Calculated properties

According to optB88-vdW, ClNSr2 (R-3m, #166) (remark: doubtful: it includes the strain energy of another functional's geometry) has an E_f of -1.72 eV/atom. At the PBEsol level, GaLiTe2 (R-3m, #166) shows an E_f of -0.45 eV/atom. According to r2SCAN, MgPt2Sn (I4/mmm, #139) has an E_f of -0.63 eV/atom. According to HSE06, LiSiSr2 (Amm2, #38) (remark: doubtful: it includes the strain energy of another functional's geometry) has an E_f of -0.19 eV/atom. At the r2SCAN+D3(BJ) level, Ag2Na4ORb2S3 (Pm, #6) (remark: doubtful: it includes the strain energy of another functional's geometry) shows an E_f of -1.03 eV/atom. At the rev-vdW-DF2 level, Si4TaV (Cm, #8) (remark: doubtful: it includes the strain energy of another functional's geometry) shows an E_f of -0.07 eV/atom. At the mBEEF level, O2PbS2SrZn2 (P3m1, #156) (remark: doubtful: it includes the strain energy of another functional's geometry) shows an E_f of -1.52 eV/atom. According to HSE06, Pb3SnTe4 (R-3m, #166) has an E_f of -0.42 eV/atom. According to optB86b-vdW, AgCu3InMg (R3m, #160) (remark: doubtful: it includes the strain energy of another functional's geometry) has an E_f of -0.06 eV/atom. At the LAK level, Mo3TaW (I4mm, #107) shows an E_f of -0.12 eV/atom. According to r2SCAN, BGaIn2P4 (Pmm2, #25) has an E_f of -0.21 eV/atom. At the optPBE-vdW level, PSeTi (Immm, #71) shows an E_f of -0.96 eV/atom.